When an ordered monolayer of the phosphonic acid C4H11O3P (R-PO(OH)2 → RPO3H* + ½ H2, R = butyl) on Pt(111) (clean surface) (4.28 molecules per square nanometre, with 2 in the computational cell) is calculated with optB88-vdW on rev-vdW-DF2 geometries (remark: not checked against measurements; noisy by about 0.05 eV), the work function of the surface without the monolayer is 5.99 eV. We ran r²SCAN+rVV10 on rev-vdW-DF2 geometries on an ordered monolayer of the thiol C6H6S (R-SH → RS* + ½ H2, R = phenyl) on Al(111) (clean surface) (3.63 molecules per square nanometre, with 1 in the computational cell) (remark: not checked against measurements) and found that its work function of the surface without the monolayer is 4.17 eV. We ran rev-vdW-DF2 on an ordered monolayer of the carboxylic acid C12H22O2 (R-COOH → RCOO* + ½ H2, R = undec-10-enyl) on Ir(111) (clean surface) (4.49 molecules per square nanometre, with 2 in the computational cell) (remark: not checked against measurements) and found that its work function of the surface without the monolayer is 5.78 eV. When an ordered monolayer of the amine C12H27N (R-NH2 → RNH2*, R = dodecyl) on bare θ-TaN(0001), ending in Ta (5.38 molecules per nm², 2 per cell) is calculated with r²SCAN+rVV10 on rev-vdW-DF2 geometries (remark: not checked against measurements), the work function of the surface without the monolayer is 5.24 eV. We ran optB88-vdW on rev-vdW-DF2 geometries on an ordered monolayer of the carboxylic acid C5H10O2 (R-COOH → RCOO* + ½ H2, R = butyl) on bare CoSi2(111), ending in a Si-Co-Si trilayer (3.28 molecules per square nanometre, with 2 in the computational cell) (remark: not checked against measurements; noisy by about 0.05 eV) and found that its work function of the surface without the monolayer is 5.31 eV. We ran BEEF-vdW on rev-vdW-DF2 geometries on an ordered monolayer of the carboxylic acid C9H18O2 (R-COOH → RCOO* + ½ H2, R = octyl) on Nb(110) (clean surface) (5.21 molecules per square nanometre, with 2 in the computational cell) (remark: not checked against measurements) and found that its work function of the surface without the monolayer is 4.68 eV. When an ordered monolayer of the phosphonic acid C11H23O3P (R-PO(OH)2 → RPO3H* + ½ H2, R = undec-10-enyl) on W(110) (clean surface) (4.04 molecules per square nanometre, with 2 in the computational cell) is calculated with optB88-vdW on rev-vdW-DF2 geometries (remark: not checked against measurements; noisy by about 0.05 eV), the work function of the surface without the monolayer is 5.07 eV. We ran BEEF-vdW on rev-vdW-DF2 geometries on an ordered monolayer of the thiol C18H38S (R-SH → RS* + ½ H2, R = octadecyl) on Cu(110) (clean surface) (5.58 molecules per square nanometre, with 1 in the computational cell) (remark: not checked against measurements) and found that its work function of the surface without the monolayer is 4.65 eV. We ran rev-vdW-DF2 on an ordered monolayer of the thiol C7H8S (R-SH → RS* + ½ H2, R = benzyl) on bare Ta(110) (3.72 molecules per nm², 2 per cell) (remark: not checked against measurements) and found that its work function of the surface without the monolayer is 5.00 eV. We ran optB88-vdW on rev-vdW-DF2 geometries on an ordered monolayer of the phosphonic acid C11H26NO3P (R-PO(OH)2 → RPO3H* + ½ H2, R = 11-aminoundecyl) on clean TiN(100) surface (4.48 molecules per square nanometre, with 2 in the computational cell) (remark: not checked against measurements; noisy by about 0.05 eV) and found that its work function of the surface without the monolayer is 3.18 eV. When an ordered monolayer of the phosphonic acid C6H7O3P (R-PO(OH)2 → RPO3H* + ½ H2, R = phenyl) on bare Pd(111) (4.36 molecules per nm², 2 per cell) is calculated with BEEF-vdW on rev-vdW-DF2 geometries (remark: not checked against measurements; r2SCAN+rVV10's magnetism here may be an artefact), the work function of the surface without the monolayer is 5.47 eV. We ran optB88-vdW on rev-vdW-DF2 geometries on an ordered monolayer of the phosphonic acid C12H27O3P (R-PO(OH)2 → RPO3* + H2, R = dodecyl) on bare Ag(111) (3.97 molecules per nm², 2 per cell) (remark: not checked against measurements; noisy by about 0.05 eV) and found that its work function of the surface without the monolayer is 4.81 eV. We ran optB88-vdW on rev-vdW-DF2 geometries on an ordered monolayer of the phosphonic acid C4H11O3P (R-PO(OH)2 → RPO3H* + ½ H2, R = butyl) on unpassivated tetragonal W2N(001) slab with the β-Mo2N structure (3.64 molecules per square nanometre, with 2 in the computational cell) (remark: not checked against measurements; noisy by about 0.05 eV) and found that its work function of the surface without the monolayer is 4.23 eV. When an ordered monolayer of the amine C18H39N (R-NH2 → RNH2*, R = octadecyl) on Re(0001) (clean surface) (5.08 molecules per square nanometre, with 1 in the computational cell) is calculated with optB88-vdW on rev-vdW-DF2 geometries (remark: not checked against measurements; noisy by about 0.05 eV), the work function of the surface without the monolayer is 5.25 eV. We ran rev-vdW-DF2 on an ordered monolayer of the carboxylic acid C19H38O2 (R-COOH → RCOO* + ½ H2, R = octadecyl) on bare (001) facet of the β polymorph of Mo2N (3.69 molecules per square nanometre, with 2 in the computational cell) (remark: not checked against measurements; r2SCAN+rVV10's magnetism here may be an artefact) and found that its work function of the surface without the monolayer is 4.13 eV. When an ordered monolayer of the carboxylic acid C7H5F9O2 (R-COOH → RCOO* + ½ H2, R = 1H,1H,2H,2H-perfluorohexyl) on Mo(110) (clean surface) (2.86 molecules per square nanometre, with 1 in the computational cell) is calculated with r²SCAN+rVV10 on rev-vdW-DF2 geometries (remark: not checked against measurements), the work function of the surface without the monolayer is 4.76 eV. We ran optB88-vdW on rev-vdW-DF2 geometries on an ordered monolayer of the thiol C18H38S (R-SH → RS* + ½ H2, R = octadecyl) on bare WC(0001), ending in W (5.47 molecules per square nanometre, with 2 in the computational cell) (remark: not checked against measurements; noisy by about 0.05 eV) and found that its work function of the surface without the monolayer is 5.08 eV. When an ordered monolayer of the carboxylic acid C3H6O2 (R-COOH → RCOO* + ½ H2, R = ethyl) on clean NiAl(110) surface (3.46 molecules per square nanometre, with 2 in the computational cell) is calculated with optB88-vdW on rev-vdW-DF2 geometries (remark: not checked against measurements; noisy by about 0.05 eV), the work function of the surface without the monolayer is 4.89 eV. When an ordered monolayer of the alcohol C12H26O (R-OH → RO* + H*, R = dodecyl, H* on a surface anion) on bare RuO2(110) (5.1 molecules per nm², 2 per cell) is calculated with optB88-vdW on rev-vdW-DF2 geometries (remark: not checked against measurements; r2SCAN+rVV10's magnetism here may be an artefact; noisy by about 0.05 eV), the work function of the surface without the monolayer is 5.75 eV. When an ordered monolayer of the thiol C18H38S (R-SH → RS* + ½ H2, R = octadecyl) on Ti(0001) (clean surface) (4.49 molecules per square nanometre, with 1 in the computational cell) is calculated with r²SCAN+rVV10 on rev-vdW-DF2 geometries (remark: not checked against measurements; r2SCAN+rVV10's magnetism here may be an artefact), the work function of the surface without the monolayer is 4.62 eV. We ran optB88-vdW on rev-vdW-DF2 geometries on an ordered monolayer of the phosphonic acid C18H39O3P (R-PO(OH)2 → RPO3H* + ½ H2, R = octadecyl) on Ni(111) (clean surface) (3.21 molecules per square nanometre, with 1 in the computational cell) (remark: not checked against measurements; noisy by about 0.05 eV) and found that its work function of the surface without the monolayer is 5.39 eV. We ran optB88-vdW on rev-vdW-DF2 geometries on an ordered monolayer of the phosphonic acid C6H7O3P (R-PO(OH)2 → RPO3* + H2, R = phenyl) on Rh(111) (clean surface) (4.6 molecules per square nanometre, with 2 in the computational cell) (remark: not checked against measurements; noisy by about 0.05 eV) and found that its work function of the surface without the monolayer is 5.47 eV.